Computed values

metallic rhodium in Fm-3m, #225, under (001)[110] shear, all other stress components relaxed | DFT (r2SCAN) (remark: past the first instability in r2SCAN) | shortest Rh-Rh distance (among the unstrained crystal's neighbours, at the highest stress) 2.59 Å | longest Rh-Rh distance (among the unstrained crystal's neighbours, at the highest stress) 2.93 Å